{"formula": "TaW2", "sg": "P6_3/mmc, hexagonal", "xc": "PBEsol", "formation enthalpy [eV/atom]": 0.10}
{"formula": "Zr3Mn3Ir3Si2Ge", "sg": "Imm2, orthorhombic", "xc": "PBEsol", "formation enthalpy [eV/atom]": -0.53}
{"formula": "ordered Mg0.25Cd0.75Te", "sg": "P-43m, cubic", "xc": "HSE06", "formation enthalpy [eV/atom]": -0.70}
{"formula": "Fe5Si3", "sg": "Im-3m, cubic", "xc": "MACE-MPA-0 (machine-learned potential)", "formation enthalpy [eV/atom]": -0.39, "experiment": "Fe5Si3 (P63/mcm): formation enthalpy -245 kJ/mol (298 K)"}
{"formula": "tin arsenide", "sg": "R3m, rhombohedral", "xc": "LDA", "formation enthalpy [eV/atom]": -0.01}
{"formula": "Zr3GeS2Se6", "sg": "P1, triclinic", "xc": "PET-MAD-S 1.6 (machine-learned potential)", "remark": "doubtful: it includes the strain energy of another functional's geometry", "formation enthalpy [eV/atom]": -1.22}
{"formula": "LaPdSn2", "sg": "Cmcm, orthorhombic", "xc": "rMS-RPBEl", "remark": "doubtful: it includes the strain energy of another functional's geometry", "formation enthalpy [eV/atom]": -0.88}
{"formula": "ordered LaP0.5As0.5", "sg": "R-3m, rhombohedral", "xc": "vdW-DF-C09", "remark": "doubtful: it includes the strain energy of another functional's geometry", "formation enthalpy [eV/atom]": -1.58}
{"formula": "Ni4Ag5", "sg": "I4/mmm, tetragonal", "xc": "PBEsol", "formation enthalpy [eV/atom]": 0.21}
{"formula": "IrSb", "sg": "P63/mmc", "xc": "optB86b-vdW", "remark": "doubtful: it includes the strain energy of another functional's geometry", "formation enthalpy [eV/atom]": -0.15}
{"formula": "MgCdPbHgSe4", "sg": "I-4, tetragonal", "xc": "WC", "remark": "doubtful: it includes the strain energy of another functional's geometry", "formation enthalpy [eV/atom]": -0.53}
{"formula": "MgHg2Zn2Se5", "sg": "I-4m2, tetragonal", "xc": "MS-B86bl", "remark": "doubtful: it includes the strain energy of another functional's geometry", "formation enthalpy [eV/atom]": -0.56}
{"formula": "Hf3VSe6Te2", "sg": "Pm, monoclinic", "xc": "rVV10", "formation enthalpy [eV/atom]": -0.96}
{"formula": "ZrNb2CrC4", "sg": "R3m, rhombohedral", "xc": "HSE06", "remark": "doubtful: it includes the strain energy of another functional's geometry", "formation enthalpy [eV/atom]": -0.51}
{"formula": "Cs2AgAuBr6", "sg": "I4/mmm, tetragonal", "xc": "LDA", "remark": "doubtful: it includes the strain energy of another functional's geometry", "formation enthalpy [eV/atom]": -1.17}
{"formula": "LaScO2Se", "sg": "Cmcm", "xc": "SevenNet-0 (machine-learned potential)", "formation enthalpy [eV/atom]": -3.02}